Compound  Space group  Theory  Remark  Highest Γ-point phonon frequency [cm⁻¹]
Sc₅Ag₄Zn  P4/mmm  GGA-PBEsol  without LO-TO splitting  220
Ti₂NiAu  P4mm  GGA-PBEsol  without LO-TO splitting  301